Formula	Symmetry	Case	Theory	Remark	Result
SnSi7C2Ge6	Imm2, no. 44	neutral interstitial O, 32-atom supercell, referenced to the pure elements	HSE06	doubtful: it includes the strain energy of another functional's geometry	formation energy E_f -3.31 eV
Sn4MnTe5	I4, no. 79	-	PBEsol	not the ground state	a-axis lattice constant 9.739 Å; lattice parameter c 6.232 Å
Ag3CdCa4	Im-3m, no. 229	-	r²SCAN+SOC	doubtful: it includes the strain energy of another functional's geometry	ΔE_mix vs. Pm-3m CaAg and Pm-3m CaCd 14.91 meV/atom
InNi4Zr	F-43m, no. 216	-	PBEsol+DMFT	-	largest screened d-shell local moment in the paramagnetic phase 0.093 μ_B; max. instantaneous d moment 1.021 μ_B
Mo15Ta	Pm-3m, no. 221	neutral vacancy on the Mo sublattice (site 1 of 4), 32-atom cell, Ta-rich growth conditions	HSE06	doubtful: it includes the strain energy of another functional's geometry	formation energy E_f 4.32 eV
TaWMo	I4mm	(110) surface, 13.5 Å film	EAM (force field)	-	surface energy per unit area 2.23 J/m2
Cr5KSe8	C2/m, no. 12	neutral vacancy on the Cr sublattice (site 2 of 3), 28-atom simulation cell	PBEsol	doubtful: it relaxed to a cell whose proportions differ from the given one's by over 8%	theoretical gap between the highest occupied and lowest unoccupied levels 0.000 eV
(001)-oriented In6Pt4Ba surface	I-42m, no. 121	10.0 Å thick film	HSE12	doubtful: it includes the strain energy of another functional's geometry	surface energy per unit area 1.16 J/m2
(11-20)-oriented CuAg3 surface	P-6m2, no. 187	5.6 Å thick film	PBEsol	-	theoretical E_gap 0.00 eV
Ti2ZnN	P63/mmc	Si substituting for Zn, 25% Si	PBEsol	-	DOS near E_F (about ±0.4 eV) 0.521 states/eV per atom
Ga2Ca2O5	Ima2, no. 46	-	SCAN	-	theoretical max. energy gap near E_F 2.883 eV; theoretical gap between the highest occupied and lowest unoccupied levels 2.883 eV
(001)-oriented Hf2BN surface	Cmcm, no. 63	9.5 Å thick film	mBEEF	-	DOS near E_F (about ±0.2 eV) 0.425 states/eV per atom